When Ti3GaCN in P-3m1 is calculated with r2SCAN, the density of states within about 0.4 eV of the Fermi level is 0.392 states/eV per atom.
When P_O (site 8 of 8) in HfNbTi2O8 in Pmm2 (1 out of 16) is calculated with PBEsol, the density of states within about 0.4 eV of the Fermi level is 0.267 states/eV per atom.
We ran PBEsol on BaMn3As3 in P63/m and found that its density of states within about 0.4 eV of the Fermi level is 0.776 states/eV per atom, its spin polarisation near the Fermi level is 31.76 % and its largest spin moment on one atom is 0.453 μB.
We ran r2SCAN on Mg_Mn in NbVMn2 in P4/mmm (12.5% Mg substitution) and found that its density of states within about 0.4 eV of the Fermi level is 0.546 states/eV per atom.
We ran MS-B86bl on Ti2TaNbC2 in P3m1 and found that its density of states within about 0.4 eV of the Fermi level is 0.696 states/eV per atom.
We ran r²SCAN+rVV10 on LaCoIn5 in P4/mmm and found that its density of states within about 0.4 eV of the Fermi level is 0.442 states/eV per atom.
We ran optB88-vdW on Fe_Co (next to 9 Co and 3 Cu) in Co4Ag5Cu3 in P3m1 (25% Fe substitution) and found that its density of states within about 0.4 eV of the Fermi level is 0.723 states/eV per atom, its spin polarisation near the Fermi level is -53.55 %, its net spin moment of the cell is 7.308 μB and its largest spin moment on one atom is 2.497 μB.
When a neutral Cu vacancy (next to 8 Au and 6 Cu) in MgAu5Cu4 in P4/mmm (40-atom cell) is calculated with r²SCAN+SOC, the density of states within about 0.4 eV of the Fermi level is 0.288 states/eV per atom.